First-principles data

wurtzite AlN, Ge–Ca defect pair (Ge_Al–Ca_Al), q = 0; r2SCAN meta-GGA (remark: such values missed their lab check); N 1s binding energy shift relative to defect-free bulk in the initial-state approximation (single atom 1.3 Å from the defect centre): 0.03 eV; N 1s binding energy shift relative to defect-free bulk in the initial-state approximation (single atom 2.4 Å from the defect centre): 1.03 eV; N 1s binding energy shift relative to defect-free bulk in the initial-state approximation (single atom 2.5 Å from the defect centre): 0.99 eV; initial-state N 1s ΔBE referenced to the defect-free host (1 atom, distance to defect center 2.7 Å, algebraic minimum over 2 nonequivalent sites at that distance): -1.01 eV; N 1s BE(defective) − BE(pristine), initial state only, single atom, higher-valued of 2 kinds of site at 2.7 Å from the defect centre: -0.72 eV; N 1s binding energy shift relative to defect-free bulk in the initial-state approximation (single atom 3.3 Å from the defect centre): 0.81 eV
hexagonal GaN, Mg–In defect pair (Mg_Ga–In_Ga), q = -1; r2SCAN meta-GGA (remark: such values missed their lab check); N 1s binding energy shift relative to defect-free bulk in the initial-state approximation (single atom 1.3 Å from the defect centre): -1.25 eV; N 1s binding energy shift relative to defect-free bulk in the initial-state approximation (single atom 2.2 Å from the defect centre): -1.02 eV; initial-state EB(defective) − EB(pristine) for N 1s, averaged over 2 atoms 2.7 Å from the defect center: -0.49 eV; initial-state EB(defective) − EB(pristine) for N 1s, averaged over 2 atoms 3.2 Å from the defect center: -1.15 eV; N 1s binding energy shift relative to defect-free bulk in the initial-state approximation (single atom 3.6 Å from the defect centre): -0.46 eV; N 1s binding energy shift relative to defect-free bulk in the initial-state approximation (single atom 4.6 Å from the defect centre): -0.32 eV
h-BN, O–N defect pair (O_N–N_B), at the experimental lattice parameters, charge state +1; r2SCAN meta-GGA (remark: such values missed their lab check); N 1s binding energy shift relative to defect-free bulk in the initial-state approximation (single atom 1.1 Å from the defect centre): 5.25 eV; initial-state EB(defective) − EB(pristine) for N 1s, averaged over 2 atoms 2.0 Å from the defect center: 3.78 eV; initial-state EB(defective) − EB(pristine) for N 1s, averaged over 2 atoms 2.5 Å from the defect center: 1.30 eV; initial-state EB(defective) − EB(pristine) for N 1s, averaged over 2 atoms 3.2 Å from the defect center: 0.64 eV
β-Si3N4, Hf–C defect pair (Hf_Si–C_Si), q = -2; r2SCAN meta-GGA (remark: such values missed their lab check); N 1s binding energy shift relative to defect-free bulk in the initial-state approximation (single atom 3.6 Å from the defect centre): -1.38 eV; Si 2p binding energy shift relative to defect-free bulk in the initial-state approximation (single atom 3.7 Å from the defect centre): -1.72 eV; N 1s binding energy shift relative to defect-free bulk in the initial-state approximation (single atom 3.9 Å from the defect centre): -0.91 eV; N 1s binding energy shift relative to defect-free bulk in the initial-state approximation (single atom 4.1 Å from the defect centre): -0.99 eV